First-principles data

- GaN, In atom occupying a Ga lattice site paired with a Si atom occupying a Ga lattice site, charge +1, C1 symmetry, local vibrational mode: the highest of 7, mainly a stretch of N-Si: DFT-r2SCAN share of the mode's kinetic energy (on an N 1.76 Å from the defect's Si) 0.66, share of the mode's kinetic energy (on the defect's Si) 0.21, angle of the motion from the c axis (for the defect's Si) 69 degrees